Crystal & Symmetry & Case & Theory & Remark & Mean electron mass [m_e] \\
\hline
WSeS & - & two-dimensional crystal, uniaxial Δa/a0 = +1.5%, with a the shortest lattice vector & LAK & - & 0.31 \\
Pb2SrTi3O9 & Amm2 & - & DFT (r2SCAN) & - & 0.81 \\
PbSiF6 & R-3, rhombohedral & - & DFT (PBEsol) & - & 0.85 \\
PbTi2SnO6 & P4/mmm, tetragonal & external pressure of 1.5 GPa & DFT (PBEsol) & doubtful & 0.64 \\
Zn4SSeTe2 & P3m1 & - & DFT (PBEsol) & - & 0.11 \\
Sr2HfPbO6 & P4/mmm, tetragonal & - & DFT (PBEsol) & - & 0.20 \\
AlB3N4 & Imm2, orthorhombic & external pressure of 6 GPa & PBE+D3(BJ) & - & 0.45 \\
SnSi3Ge4 & P-4m2 & -0.8% uniaxial strain along [001] & GFN1-xTB (tight binding) & doubtful: the gap is so narrow that the bands may be inverted & 0.31 \\
GaAl5P6 & Cm & +1% biaxial strain in the (100) plane & DFT (PBEsol) & - & 0.34 \\
MgAl2O4 & R3m & -1% biaxial strain in the (0001) plane & DFT (PBE) & - & 0.37 \\
KScZn2F8 & Cm & - & DFT (PBE) & - & 0.64 \\
Li4LaNbN4 & P2/m, monoclinic & - & DFT (r2SCAN) & - & 0.52 \\
Ge2Sb2S5 & P-3m1, trigonal & - & DFT (PBE) & - & 0.22 \\
AlInGa2O6 & P-3m1, trigonal & - & DFT (PBEsol) & - & 0.24 \\
Sc2GaAlO6 & P-6m2 & - & SCAN & - & 0.58 \\
Ba2LaNbO6 & C2/m & -1.5% biaxial strain in the (010) plane & AM05 & - & 0.75 \\
In4Ga3AlN8 & Pm, monoclinic & applied [001]–[010] shear of +4.5% & AM05 & - & 0.08 \\
ScGaO3 & C2/m, monoclinic & - & DFT (PBE) & - & 0.45 \\
CdSO4 & Cmcm & on the lattice of MgSO4 & DFT (PBEsol) & - & 0.43 \\
InScN2 & Cm & - & DFT (PBEsol) & - & 0.31 \\
MgHfO3 & P4mm, tetragonal & using the MgTiO3 cell parameters & SCAN & - & 0.41 \\
Ta3VO10 & Pm & - & DFT (PBE) & - & 0.71 \\
La2Y2Al2O9 & P3m1 & - & DFT (r2SCAN) & - & 0.73 \\
trigonal Se & - & (0001) plane strained biaxially by +2% & rVV10 & - & 0.16 \\